Computed values

[r2SCAN+rVV10] Rb2NaInAs2 (Ibam): shortest In–As bond length = 2.73 angstrom, shortest Na–As bond length = 2.99 angstrom, shortest Rb–As bond length = 3.53 angstrom
[r2SCAN+rVV10] Ca2Sc3Sb4 (P21/c): magnetization = 0.047 T, spin polarization at E_F = 63 %
[r2SCAN+U] Tl3UI2F6 (C2/m, monoclinic): m_h at 3° to [001] = 0.38 m_0, hole mass along the b-axis = 0.54 m_0, hole effective mass at 3° from the normal to the bc plane = 6.8 m_0
[DFT (r2SCAN)] Ti-Co-Ir-Al compound TiCo3Ir2Al2 (P-4m2, tetragonal): principal EFG component V_zz at the Ti site = -0.03 ×10²¹ V/m²